Pd2Si (P-62m), Re on Pd's site, the lowest of the inequivalent sites, rich limits set by the pure elements or spontaneous vacancies, ignoring other compounds
functional: PBEsol on r2SCAN geometries
remark: not checked against measurements
dissolution energy of Re from bulk Re (Pd-rich): 2.43 eV
dissolution energy of Re from bulk Re (Si-rich): 1.29 eV

RhSi (Pnma), Znᵢ
functional: PBEsol on r2SCAN geometries
remark: not checked against measurements
solution energy of Zn relative to bulk Zn: 2.63 eV